Computed values

monoclinic nickel gallium sulfide [C2] was studied in r²SCAN shifted to the HSE06 gap, where its refractive index at 589 nm (along b) equals 2.53, its refractive index at 589 nm (at 30° from c) equals 2.56 and its refractive index at 589 nm (at 53° from a) equals 2.70.

Within DFT (r2SCAN), YGa3 [P63/mmc] is found to have a states at the Fermi level of 0.25 per eV per atom.

monoclinic In2Pd2Pt3 [C2/m] was studied in DFT (r2SCAN), where its states at the Fermi level equals 0.50 per eV per atom.

Within DFT (r2SCAN), orthorhombic FeNTa3 [Cmcm] is found to have a sizes of spin moments (with spin-orbit coupling, Fe) of 1.74 μB.